Calculated properties

Crystal & Space group & Method & Bulk modulus B [GPa] \\
\hline
Hf₈CuRuRh₂ & I4/mmm, tetragonal & PET-MAD-S 1.6 (machine-learned potential) & 130 \\
ordered Mg$_{0.5}$Hg$_{0.5}$S$_{0.25}$Se$_{0.75}$ & P3m1 & DFT (PBEsol) & 51 \\
ordered Mo$_{0.5}$W$_{0.5}$S$_3$ & P4cc & rVV10 & 36 \\
K2Li4BiAs & Pmm2 & PBEsol+D3(BJ) & 21 \\